Within PBEsol, ordered LiTa₀.₅Nb₀.₅O₃ (R3) is found to have an enthalpy of mixing ΔH_mix from the R3c end members LiTaO₃ and LiNbO₃ of 1.800 meV/atom.